the ordered Ta0.5Nb0.5C(11-20) surface (No. 166) (film thickness 4.7 Å) was studied in PBE, where its work function equals 4.2 eV. the CoFe(110) surface (No. 221) (film thickness 9.9 Å) was studied in PBE, where its work function equals 4.1 eV. Within PBEsol, the Ge5C3(010) surface (No. 8) (film thickness 8.4 Å) is found to have a work function of 4.4 eV. the hcp Cu(0001) surface (No. 194) (film thickness 22.7 Å) was studied in PBEsol (remark: doubtful), where its work function equals 4.9 eV. In the lab, Cu (Fm-3m) shows a work function of 4.4 eV (solid, thermionic emission). Within LDA, the (0001) surface of rhombohedral Sb (R-3m) (7.4 Å film) is found to have a work function of 4.7 eV. In the lab, Sb (rhombohedral, R-3m) shows a work function of 4.6 eV. the B2 TiZn(110) surface (No. 221) (film thickness 13.2 Å) was studied in SCAN, where its work function equals 4.7 eV. A sheet of HfZrSe2Te2 (Pm) (2 layers) was studied in PBE (remark: doubtful), where its work function equals 4.8 eV. Within PBE, the FeB-type TiSi(100) surface (No. 62) (film thickness 13.1 Å) is found to have a work function of 2.9 eV. Within r2SCAN, the (10-10) surface of YPtGa (P-62m) (6.3 Å film) is found to have a work function of 3.1 eV. A thin film exposing the (0001) face of Mn3Ir (about 8 Å thick, with aluminum in place of the outermost manganese) was studied in PBE, where its work function equals 4.6 eV. Within PBE+rVV10L, the Ga-I(010) surface (film thickness 15.5 Å) is found to have a work function of 4.6 eV. Experimentally, Ga (Cmce) has a work function of 4.26 eV. A neutral Se vacancy (next to 1 Hf and 2 Zr) in a sheet of HfZrTaSe6 (27-atom cell) was studied in PBEsol, where its work function equals 5.0 eV. Within optB86b-vdW, the PdIn(110) surface (No. 221) (film thickness 11.5 Å) is found to have a work function of 4.7 eV. the ordered W0.4Mo0.6(100) surface (No. 12) (film thickness 6.4 Å) was studied in PBE, where its work function equals 4.2 eV. the Pb(001) surface (No. 225) (film thickness 12.3 Å) was studied in PBEsol, where its work function equals 3.8 eV. In experiments on Pb (Fm-3m), the work function is 4.14 eV (photoelectric). Within LDA, the In2AlAs2Sb(010) surface (No. 44) (film thickness 6.5 Å) (remark: doubtful) is found to have a work function of 4.9 eV. the WTi3C4(11-20) surface (No. 166) (film thickness 4.6 Å) was studied in PBE, where its work function equals 4.1 eV. the TaMn2(10-10) surface (No. 194) (film thickness 12.3 Å) was studied in r2SCAN (remark: doubtful), where its work function equals 4.3 eV. Within LDA, neutral Zr on the Se site (site 4 of 5) in a sheet of Hf2ZrSe5Te (27-atom simulation cell) (remark: doubtful) is found to have a work function of 4.4 eV. Within PBEsol, the WMoN(11-20) surface (No. 160) (film thickness 4.3 Å) is found to have a work function of 4.2 eV. Within PBE, the CsCl-type PdAl(110) surface (film thickness 10.9 Å) is found to have a work function of 4.8 eV. Within rVV10, a 2D form of Mn2SbPSe6 (No. 146) (2L) (remark: doubtful) is found to have a work function of 4.5 eV. Within RPBE, a sheet of HfSnS2Se2 (remark: doubtful) is found to have a work function of 5.9 eV. Within RPBE, the CoNiAl2(110) surface (No. 123) (film thickness 4.0 Å) is found to have a work function of 4.6 eV. A 2D form of NbWMoS6 (No. 8) (2L) was studied in PBE+D3(BJ), where its work function equals 5.9 eV. Within PBEsol, the AuCuSn2(10-10) surface (No. 164) (film thickness 7.3 Å) is found to have a work function of 4.3 eV. Within r2SCAN, the (010) surface of RuCuBC (Amm2) (5.3 Å film) is found to have a work function of 5.0 eV. Within PBEsol, the TiFeSb(110) surface (No. 216) (film thickness 10.4 Å) is found to have a work function of 4.2 eV. the ordered Hf0.5Zr0.5(11-20) surface (No. 187) (film thickness 6.4 Å) was studied in PBE, where its work function equals 3.1 eV. Within r2SCAN, a (111) film of Ta (about 13 Å thick) is found to have a work function of 3.7 eV. Within PBE, the (001) surface of Ni3Sn2Sb2 (C2/m) (10.4 Å film) is found to have a work function of 4.4 eV. the MgCuO3(0001) surface (No. 148) (film thickness 4.6 Å) was studied in PBE, where its work function equals 4.4 eV.